Computed values

HfZrO4 (Cmmm), Cd on Hf's site, with the pure elements as reservoirs by r2SCAN with HSE06 band edges (remark: not checked against measurements) => midgap formation energy 7.77 eV, preferred defect charge q with the electron chemical potential at mid-gap -2 e
luzonite Ga$_3$AlAs$_4$, Y at the Al position, ordered alloy, elemental reference states for all atomic chemical potentials by rev-vdW-DF2 with HSE06 band edges (remark: not checked against measurements) => midgap formation energy 0.31 eV, preferred defect charge q with the electron chemical potential at mid-gap 0.00 e